Computed values

Compound	Symmetry	lab value	Functional	Result
Lu3Y4Pd4	P4/mbm	-	DFT (r2SCAN)	crystal density 8.15 g/cc; formation energy ΔEcp relative to the most competing phases 58 meV atom⁻¹; atomisation energy per atom 4.81 eV/atom; DOS at EF 0.95 per eV per atom
trigonal NaTi9Ta4NS25	#143	-	DFT (r2SCAN)	crystal density 3.74 g/cc; formation energy ΔEcp relative to the most competing phases 22 meV atom⁻¹; atomisation energy per atom 5.26 eV/atom; DOS at EF 0.36 per eV per atom
tetragonal europium cobalt phosphide EuCo2P2	#139	-	DFT (r2SCAN)	crystal density 7.15 g/cc; formation energy ΔEcp relative to the most competing phases -81 meV atom⁻¹; atomisation energy per atom 4.59 eV/atom; DOS at EF 0.63 per eV per atom
orthorhombic Re2MnOsIr4 intermetallic	#51	-	DFT (r2SCAN)	crystal density 20.40 g/cc; formation energy ΔEcp relative to the most competing phases 41 meV atom⁻¹; atomisation energy per atom 7.12 eV/atom; DOS at EF 0.66 per eV per atom
tetragonal lithium rhodium hydride Li4RhH5	#87	Li4RhH5 (orthorhombic, Cmcm): density 2.895 g/cm³ (single crystal, X-ray density from unit cell, single-crystal X-ray diffraction)	DFT (r2SCAN)	crystal density 2.84 g/cc; atomisation energy per atom 2.80 eV/atom; DOS at EF 0.142 per eV per atom
tetragonal strontium calcium bismuth nitride SrCa2BiN	#123	-	DFT-PBEsol	crystal density 5.31 g/cc; formation energy ΔEcp relative to the most competing phases 18 meV atom⁻¹
Cu6Al19Se32	P-4	-	DFT (r2SCAN)	crystal density 4.24 g/cc; formation energy ΔEcp relative to the most competing phases 0 meV atom⁻¹; atomisation energy per atom 3.92 eV/atom; DOS at EF 0.25 per eV per atom
HfZr2Se6	P-3m1	-	r2SCAN+D4	crystal density 5.94 g/cc; formation energy ΔEcp relative to the most competing phases 1 meV atom⁻¹
rhombohedral Rb6K2Na3InAl4F24	#160	-	DFT (r2SCAN)	crystal density 3.80 g/cc; formation energy ΔEcp relative to the most competing phases 22 meV atom⁻¹; atomisation energy per atom 4.56 eV/atom
LuAl(BO3)2	R-3	-	DFT (r2SCAN)	crystal density 5.60 g/cc; formation energy ΔEcp relative to the most competing phases 10 meV atom⁻¹; atomisation energy per atom 6.88 eV/atom
Hf10AuC8S3	C2/m	-	DFT (r2SCAN)	crystal density 11.11 g/cc; atomisation energy per atom 7.38 eV/atom; DOS at EF 0.116 per eV per atom
tetragonal Hf16Ag8SiTe7	#99	-	DFT (r2SCAN)	crystal density 10.71 g/cc; formation energy ΔEcp relative to the most competing phases 63 meV atom⁻¹; atomisation energy per atom 4.99 eV/atom; DOS at EF 0.27 per eV per atom